Calculations on a Ta interstitial in α-silicon nitride with G₀W₀@r²SCAN + r²SCAN relaxation energies (remark: a lower state may be missing; spin-orbit coupling matters here, and is left out; less sure for a partly filled d or f shell; the carriers may be the host's own; a charge may not be stable; the host's gap may be too narrow; not converged with the cell's size; not checked against measurements) yield a trap level E_t − E_v (-3/-2) of 5.97 eV.